Simulation summary

[PBE0-D3(BJ) on r²SCAN+rVV10 geometries] fluorosilicate glass (SiOF) with 7% F (modelled as Si36F8O68), reaction Si-O + HBr → Si-Br + H-O of one molecule with one Si-O bond, at one 1.62 Å bond picked for a low transition state, with the attacked Si bonded to 1 F and 3 O, and the leaving O to 2 Si at an angle of 122° to the bond (remark: the glass is a bond-switching model; the attacked bond doesn't fully break): calculated gap of the cell at Γ (at the transition state) = 6.45 eV, calculated gap of the cell at Γ (in the product) = 7.25 eV
[optB86b-vdW on r²SCAN geometries] OsAl [#221], Os vacancy hopping, self-diffusion, rich limits set by the pure elements or spontaneous vacancies, ignoring other compounds (remark: the same calculation in r2SCAN missed its lab check; an upper bound; diffusion in real samples may be far faster): activation energy of diffusion with equilibrium vacancies (Os-rich) = 4.15 eV, activation energy of diffusion with equilibrium vacancies (Al-rich) = 3.41 eV